First-principles data

| Formula | Case | Theory | Remark | Initial-state oxygen 1s core-electron binding energy minus its mean value in the film without defects [eV] | O 1s BE shift (initial state only, same atom, defective minus pristine) [eV] |
|---|---|---|---|---|---|
| non-crystalline InGaZnO4 | O atom (bonded to 1 Ga and 2 Zn; 3.90 Å from the defect) at an O vacancy (charge +2; the missing O was bonded to 2 In and 1 Zn; nearest metals Zn at 2.1 Å, In at 2.2 Å, In at 2.4 Å, Ga at 3.1 Å and Ga at 3.4 Å) | r²SCAN | not checked against measurements; a learned potential made the glass; without the cell's charged background, about 0.2 eV higher per unit of positive charge; with the core hole its sign may differ | -0.44 | 0.11 |
| amorphous In-Ga-Zn oxide (In:Ga:Zn = 2:1:1) | O atom (bonded to 1 In, 1 Ga and 1 Zn; 3.90 Å from the defect) at interstitial H (charge +1; as a hydroxyl; nearest metals In at 2.6 Å, In at 2.8 Å, Ga at 2.8 Å, In at 2.9 Å and Ga at 3.1 Å) | r²SCAN | not checked against measurements; a learned potential made the glass; without the cell's charged background, about 0.2 eV higher per unit of positive charge; with the core hole its sign may differ | -0.48 | 0.05 |
| amorphous In-Ga oxide (In:Ga = 1:1) | O atom (bonded to 3 In; 3.11 Å from the defect) at interstitial H (charge -1; as a hydroxyl; nearest metals Ga at 2.6 Å, In at 2.6 Å, In at 2.6 Å, In at 2.7 Å and In at 3.2 Å) | r²SCAN | not checked against measurements; a learned potential made the glass; it may ionize in a larger cell; metals trap two of the electrons, and in HSE06 such forms are almost never as stable as charge +1; without the cell's charged background, about 0.2 eV higher per unit of positive charge; with the core hole its sign may differ | -0.44 | -0.19 |
| amorphous InGaZnO_x (In/Ga/Zn molar ratio 4/2/3) | O atom (bonded to 4 In; 3.93 Å from the defect) at interstitial H (charge +1; as a hydroxyl; nearest metals Zn at 2.4 Å, Zn at 2.5 Å, Ga at 2.6 Å, In at 2.7 Å and In at 2.8 Å) | r²SCAN | not checked against measurements; a learned potential made the glass; without the cell's charged background, about 0.2 eV higher per unit of positive charge; with the core hole its sign may differ | -0.67 | 0.05 |